[DFT-LDA] ordered Ga0.25Al0.75As0.75Sb0.25 [P3m1] (remark: doubtful: the gap is so narrow that the bands may be crossed or inverted): calculated lowest direct bandgap = 0.073 eV